DFT results

NaLi3H4Se4 (space group P2) by PET-OMAD-S (machine-learned potential) (remark: doubtful: the cell and its end members may not have kept one structure) → mixing energy relative to LiHSe and NaHSe in the Ama2 structure 9.017 meV/atom